cesium hexabromostannate (Cs2SnBr6) in Fm-3m, (110)-oriented surface
functional: r2SCAN meta-GGA
surface energy per unit area: 0.11 J/m²

Rb2Sb4S7 in P21/c, (100)-oriented surface
functional: r2SCAN meta-GGA
surface energy per unit area: 0.17 J/m²

SrRh2Sb2 in P4/nmm, (103) surface
functional: r²SCAN+rVV10
surface energy per unit area: 1.03 J/m²

NdCu2Ge2 in I4/mmm, (103) surface
functional: r2SCAN meta-GGA
surface energy per unit area: 1.05 J/m²